First-principles data

Formula; Space group; Functional; Remark; Excess enthalpy over a mechanical mixture of C2/m La5Ta2O12 and C2/m Y5Ta2O12 [meV per atom]
monoclinic Ta2Y4LaO12; #8; HISS+SOC; doubtful: it includes the strain energy of another functional's geometry; 17.49